Simulation summary

- TlPrCdSe3 (Cmcm, #63), with the lattice vectors of CsPrCdSe3: DFT-PBEsol mean nearest-neighbour distance 2.811 Å, average of the 13 shortest interatomic distances from the Tl site 3.911 Å
- Ca4Pd3Zn (Pmm2, #25), with the lattice vectors of Ca4Cu3Zn: DFT-r2SCAN mean nearest-neighbour distance 2.817 Å, average of the 2 shortest interatomic distances from the Pd site 2.648 Å
- ErPdAs2 (P4/nmm, #129), with the lattice vectors of UPdAs2: DFT-PBEsol mean nearest-neighbour distance 2.704 Å, average of the 12 shortest interatomic distances from the Er site 3.008 Å
- IrSbTe (P2_13, #198), ε_biax = +2% in the (111) plane, all other strains zero: DFT-HSE06 mean nearest-neighbour distance 2.677 Å, smallest first-neighbour distance of iridium 2.663 Å, longest Ir–neighbour distance in the first coordination sphere 2.718 Å